At the r2SCAN meta-GGA level, Sn2Rh3La [Imma] shows a bare intraband plasma frequency ħω_p of 2.03 eV, a minimum unscreened plasma energy over polarizations of 1.51 eV, a lowest plasmon frequency of 13.57 eV, a localized surface plasmon resonance quality factor −ε_1/ε_2 at 633 nm of 0.25, a solar absorptance α_s (opaque) of 45 % and a visible light transmittance of a 10 nm film of 32 %.
At the r2SCAN meta-GGA level, C40 NbSi2 [P6422] shows a bare intraband plasma frequency ħω_p of 3.44 eV, a minimum unscreened plasma energy over polarizations of 3.10 eV, a lowest plasmon frequency of 20.62 eV, a solar absorptance α_s (opaque) of 50 %, a visible light transmittance of a 10 nm film of 17 % and a bandwidth of hyperbolic dispersion of 0.00 eV. Experimentally, it has a plasma energy of 2.3 eV (optical).
According to r2SCAN meta-GGA, Tm2Mo3Si4 [P21/c] has a bare intraband plasma frequency ħω_p of 1.53 eV, a minimum unscreened plasma energy over polarizations of 1.41 eV, a lowest plasmon frequency of 19.56 eV, a solar absorptance α_s (opaque) of 48 %, a visible light transmittance of a 10 nm film of 24 % and a bandwidth of hyperbolic dispersion of 0.00 eV.
At the r2SCAN meta-GGA level, Al3Cu2Hf3 [Cmcm] shows a bare intraband plasma frequency ħω_p of 3.16 eV, a minimum unscreened plasma energy over polarizations of 2.90 eV, a lowest plasmon frequency of 16.40 eV, a localized surface plasmon resonance quality factor −ε_1/ε_2 at 633 nm of 0.19, a solar absorptance α_s (opaque) of 44 % and a visible light transmittance of a 10 nm film of 34 %.
According to r2SCAN meta-GGA, Zn3Ag9La [C2/m] has a bare intraband plasma frequency ħω_p of 5.01 eV, a minimum unscreened plasma energy over polarizations of 4.74 eV, a lowest plasmon frequency of 7.91 eV, a localized surface plasmon resonance quality factor −ε_1/ε_2 at 633 nm of 1.4, a solar absorptance α_s (opaque) of 25 % and a visible light transmittance of a 10 nm film of 35 %.
At the r2SCAN meta-GGA level, InAg3La4 [R-3m] shows a bare intraband plasma frequency ħω_p of 3.24 eV, a lowest plasmon frequency of 10.92 eV, a localized surface plasmon resonance quality factor −ε_1/ε_2 at 633 nm of 0.14, a solar absorptance α_s (opaque) of 42 %, a visible light transmittance of a 10 nm film of 29 % and a bandwidth of hyperbolic dispersion of 0.00 eV.
According to r2SCAN meta-GGA, InNi6Zr [P4/mmm] has a bare intraband plasma frequency ħω_p of 3.00 eV, a minimum unscreened plasma energy over polarizations of 2.77 eV, a lowest plasmon frequency of 14.53 eV, a localized surface plasmon resonance quality factor −ε_1/ε_2 at 633 nm of 0.52, a solar absorptance α_s (opaque) of 37 % and a visible light transmittance of a 10 nm film of 20 %.
According to r2SCAN meta-GGA, SnInPd4Sc2 [R-3m] has a bare intraband plasma frequency ħω_p of 4.88 eV, a minimum unscreened plasma energy over polarizations of 4.61 eV, a lowest plasmon frequency of 12.56 eV, a localized surface plasmon resonance quality factor −ε_1/ε_2 at 633 nm of 0.62, a solar absorptance α_s (opaque) of 43 % and a visible light transmittance of a 10 nm film of 50 %.
At the r2SCAN meta-GGA level, Sn3Au2Sr2 [Cmcm] shows a bare intraband plasma frequency ħω_p of 3.53 eV, a minimum unscreened plasma energy over polarizations of 2.76 eV, a lowest plasmon frequency of 11.62 eV, a solar absorptance α_s (opaque) of 47 %, a visible light transmittance of a 10 nm film of 23 % and a bandwidth of hyperbolic dispersion of 0.00 eV.
At the r2SCAN meta-GGA level, InAg4P10 [R3m] shows a bare intraband plasma frequency ħω_p of 2.26 eV, a minimum unscreened plasma energy over polarizations of 1.53 eV, a lowest plasmon frequency of 16.05 eV, a solar absorptance α_s (opaque) of 68 %, a visible light transmittance of a 10 nm film of 47 % and a bandwidth of hyperbolic dispersion of 0.00 eV.
At the r2SCAN meta-GGA level, GaIrRuV [F-43m] shows a bare intraband plasma frequency ħω_p of 2.36 eV, a lowest plasmon frequency of 20.61 eV, a solar absorptance α_s (opaque) of 46 %, a visible light transmittance of a 10 nm film of 12 % and an average interband ε₂ between 800 and 2500 nm of 18.
According to r2SCAN meta-GGA, BiMg8 [I4/mmm] has a bare intraband plasma frequency ħω_p of 6.00 eV, a minimum unscreened plasma energy over polarizations of 5.69 eV, a lowest plasmon frequency of 11.46 eV, a localized surface plasmon resonance quality factor −ε_1/ε_2 at 633 nm of 1.7, a solar absorptance α_s (opaque) of 16 % and a visible light transmittance of a 10 nm film of 22 %.
According to r2SCAN meta-GGA, Y4GePSe2 [P2/m] has a bare intraband plasma frequency ħω_p of 3.74 eV, a minimum unscreened plasma energy over polarizations of 3.57 eV, a lowest plasmon frequency of 1.07 eV, a transparency bandwidth above the plasmon resonance of 0.00 eV, a solar absorptance α_s (opaque) of 64 % and a visible light transmittance of a 10 nm film of 49 %.
At the r2SCAN meta-GGA level, Zn3Sr4Si [Pmm2] shows a bare intraband plasma frequency ħω_p of 2.69 eV, a minimum unscreened plasma energy over polarizations of 1.29 eV, a lowest plasmon frequency of 10.27 eV, a localized surface plasmon resonance quality factor −ε_1/ε_2 at 633 nm of 0.48, a solar absorptance α_s (opaque) of 44 % and a visible light transmittance of a 10 nm film of 48 %.
According to r2SCAN meta-GGA, Ti3PdTe6 [R-3] has a bare intraband plasma frequency ħω_p of 2.41 eV, a minimum unscreened plasma energy over polarizations of 2.31 eV, a lowest plasmon frequency of 17.63 eV, a solar absorptance α_s (opaque) of 53 %, a visible light transmittance of a 10 nm film of 34 % and a bandwidth of hyperbolic dispersion of 0.00 eV.
At the r2SCAN meta-GGA level, Mg8RuIn2 [Immm] shows a bare intraband plasma frequency ħω_p of 4.59 eV, a minimum unscreened plasma energy over polarizations of 4.16 eV, a lowest plasmon frequency of 11.69 eV, a localized surface plasmon resonance quality factor −ε_1/ε_2 at 633 nm of 0.16, a solar absorptance α_s (opaque) of 34 % and a visible light transmittance of a 10 nm film of 15 %.